Mo2W7 (P-3m1); HSE; calculated bandgap 0.00 eV
RbAgBr2 (P4/nmm, #129), on the lattice of CsAgBr2; r²SCAN; frequency of the lowest Γ-point optical mode (negative values denote imaginary frequencies) 24.11 cm-1; average ε∞ 3.098; directionally averaged long-wavelength refractive index 1.760; linear birefringence (e-ray index minus o-ray index) -0.064
Ga5AlN4As2 (P3m1, #156), on the lattice of Ga5AlN4P2; GGA-PBEsol; density of states within about 0.4 eV of the Fermi energy 0.123 states/eV per atom
MgPt2Zn2Ga2 (R-3m, #166); r²SCAN; density of states within about 0.2 eV of the Fermi energy 0.221 states/eV per atom